First-principles data

alpha-quartz SiO<sub>2</sub>, C interstitial, charge -1, C1 symmetry, local vibrational mode: the highest of 2, mainly a stretch of O-C | RPBE at r2SCAN's lattice (remark: its lab check passed, but had no case like this) | ω<sub>harm</sub> 1284 cm⁻¹
InGaZnO<sub>4</sub> (P2/m), substitutional Co impurity at the Ga site, Ga and Zn ordered in rows, charge 0, spin 2, about Cs symmetry, nucleus: O with 1 Co at 1.98 Å and 3 In at 2.20 to 2.22 Å, 1.98 Å from the atom with the most spin | PBEsol on HSE06 geometries | ¹⁷O Fermi contact term -15.3 MHz | b(¹⁷O) in A∥ = a + 2b -3.27 MHz | electric quadrupole interaction constant eQV_zz/h of O-17 -0.74 MHz | Voronoi atomic spin population ρ 0.134 electrons
F-terminated m-HfO<sub>2</sub>(-111) (18.3 F nm⁻²), ligand transfer F* + AlCl(CH3)2 → CH3* + AlFCl(CH3), which hands CH3 to a top Hf atom (originally bonded to 5 F and 3 O; already with 2 CH3 in place of as many F), 1.31 nm² slab cell | RPBE//r2SCAN+rVV10 (remark: r2SCAN+rVV10 missed its lab check on barriers; a higher saddle may lie on the way; a surface atom is also pulled from its site; the barrier may be largely the molecule's release from another site; the starting surface has a lower form; the surface is metastable, as it has a lower form) | activation energy from the adsorbed state 0.18 eV | energy of the TS referenced to the separated reactants 0.24 eV | energy barrier of the back reaction from the adsorbed products 1.17 eV | effective barrier including desorption, defined as the largest rise from any state to a later state 0.71 eV
hydrolytic Si–N scission by H<sub>3</sub>O⁺(aq) in SiH<sub>3</sub>-NHSiH<sub>3</sub> (H-rich nitride/polysilazane cluster model), microsolvated by 3 extra waters, 1 mol/L etchant, associative route, not the most favorable path found | DLPNO-CCSD(T)/CBS//B3LYP-D4 plus ωB97M-V/SMD solvation (remark: this method missed its lab check; rough, as a constrained structure stands in for a saddle; ωB97M-V's Si-N barriers are far below those from measured etch rates) | ΔG‡(25 °C, largest rise from reactants or any earlier minimum) 36.1 kJ mol⁻¹
substitutional point defect N_B in an unsupported h-BN monolayer | dielectric-dependent range-separated hybrid r2SCAN (remark: the conduction band edge is a weakly bound state; such values missed their lab check) | (+/0) donor level below the conduction band 5.21 eV | (0/−) acceptor level below the conduction band 0.80 eV
Mo<sub>5</sub>Si<sub>3</sub> (I4/mcm), Mo vacancy, Wyckoff position 16k, occupied by Mo | PBEsol + dilute-defect thermodynamics (remark: not checked against measurements) | low-temperature effective formation energy at exact stoichiometry 1.96 eV
loss of one Cl atom from adsorbed BCl<sub>3</sub> to the Mo(111) surface, leaving BCl<sub>2</sub>* and Cl* | r2SCAN+rVV10//rev-vdW-DF2 (remark: the same calculation in rev-vdW-DF2 missed its lab check) | E<sub>TS</sub> − E<sub>IS</sub>, with the adsorbed reactant as initial state 0.06 eV | saddle-point energy with respect to the gaseous reactant -2.83 eV
amorphous InGaZnO_x (In/Ga/Zn molar ratio 1/1/2), O atom (bonded to 1 Ga and 2 Zn; 3.51 Å from the defect) at interstitial H (charge -1; as a hydroxyl; nearest metals Zn at 2.5 Å, Zn at 2.5 Å, Zn at 2.6 Å, Ga at 2.7 Å and In at 2.8 Å) | HSE06 on r2SCAN geometries (remark: such values missed their lab check; a learned potential made the glass; metals trap two of the electrons, and in HSE06 such forms are almost never as stable as charge +1; includes a lasting rearrangement of the glass) | nuclear quadrupole coupling constant C_Q of ¹⁷O 4.89 MHz
La-substituted wurtzite Al<sub>0.75</sub>Sc<sub>0.25</sub>N (16.7% cation-site substitution), (0001) layer biaxially strained by +1%, one quasi-random Al<sub>28</sub>Sc<sub>12</sub>La<sub>8</sub>N<sub>48</sub> structure, one polar domain | LDA (remark: not checked against measurements) | elastic constant C<sub>11</sub> 215 GPa | elastic constant C<sub>12</sub> 130 GPa | elastic constant C<sub>13</sub> 118 GPa | elastic constant C<sub>33</sub> 185 GPa | elastic constant C<sub>44</sub> 68 GPa
amorphous gallium-zinc oxide (1:5 Ga:Zn), Zn atom (bonded to 4 O at 1.86 to 2.06 Å), melt-quench model no. 2, without defects | HSE06 on r2SCAN geometries (remark: such values missed their lab check; a learned potential made the glass) | C_Q(⁶⁷Zn) 27.4 MHz
Mo(HBr)(NH2)Br3 adsorbed on Mo/N-terminated β-Mo2N(001) | rev-vdW-DF2 (remark: some starts fell apart, so it may be short-lived) | shortest adsorbate-surface Mo-Mo bond length 2.88 Å | smallest bond length between Br of the adsorbate and Mo of the surface 2.61 Å | smallest bond length between N of the adsorbate and Mo of the surface 2.13 Å | maximum Mo–Br bond distance in the adsorbate 2.86 Å | Br-H bond length of the adsorbed species 1.45 Å | Mo-N bond length of the adsorbed species 2.10 Å
β-Si<sub>3</sub>N<sub>4</sub>(0001) at a coverage of 6.0 F nm⁻² plus 6.0 NH nm⁻², reaction Si* + F* + Hacac(g) → Si(acac)* + HF(g) at a top Si atom (originally bonded to 3 N and 1 F), 1.50 nm² slab cell | RPBE//r2SCAN+rVV10 (remark: not checked against measurements) | ligand uptake energy (negative = exothermic) 1.39 eV
clean Ge(100)-p(2×2) surface with asymmetric dimers, Mo atom (bonded to 2 O and 2 Cl, and to Ge of the surface) of intact adsorbed MoO2Cl2, θ = 0.78 nm⁻² | r2SCAN ΔSCF on r2SCAN+rVV10 geometries (remark: not checked against measurements; less sure for a transition metal in a compound) | initial-state component of the Mo 3d5/2 chemical shift with respect to molybdenum bonded to 2 oxygen and 2 chlorine atoms in gaseous MoO<sub>2</sub>Cl<sub>2</sub> -0.71 eV
gas-phase reaction HfCp2Cl2 + B(OH)(OSiH3)2 → Hf(OB(OSiH3)2)Cp2Cl + HCl, second reactant: a molecular model of boron's hydroxyl; surface modeled: silica | ωB97X-D3(BJ) | distance between the Hf and Cl atoms of the reacting bond in the first reactant 2.41 Å | Mayer bond index for the Hf-Cl bond that reacts in the first reactant 1.03 | Hirshfeld charge of Hf in the first reactant 0.51 e | H–O interatomic distance for the bond undergoing reaction in the second reactant 0.96 Å | Mayer bond order (MBO) of the reactive H–O bond in the second reactant 0.91
SiH2(NMe2)2 adsorbed on bare α-Al2O3(0001), molecularly adsorbed at 0.73 per nm² | r2SCAN+rVV10 (remark: partly dissociated, with a bond stretched by over 18%; a bond of the surface opens) | E<sub>def</sub>(surface) 1.81 eV | deformation energy of the adsorbate 4.23 eV | interaction energy of the strained adsorbate and surface in the distortion/interaction analysis -9.25 eV | E<sub>c</sub>^nl contribution to E<sub>ads</sub> -0.59 eV
Ir(111) (clean surface), surface Ir atom (bonded to 9 Ir, and to N and Si of the adsorbate; level with the adsorbate-free surface's top heavy atom) beside reacted trisilylamine (split into H3NSi3 (on Ir) and 6 × H (on Ir)), θ = 0.98 nm⁻² | r2SCAN on r2SCAN+rVV10 geometries (remark: other products may be lower) | Bader atomic charge q(Ir) in the electronic ground state 0.00 e | q<sub>Bader</sub>(Ir) with the core hole (hole charge included) -0.15 e